Computed values

Q: What does r²SCAN + SOC give for valence-band holes in Al2AsP (space group P-4m2)?
A: The absolute Seebeck coefficient S(T = 600 K) at doping level N = 1e+18 cm⁻³ is 646 μV/K, the absolute Seebeck coefficient S(T = 600 K) at doping level N = 1e+19 cm⁻³ is 449 μV/K, the absolute Seebeck coefficient S(T = 600 K) at doping level N = 1e+20 cm⁻³ is 261 μV/K and the absolute Seebeck coefficient S(T = 600 K) at doping level N = 1e+21 cm⁻³ is 110 μV/K.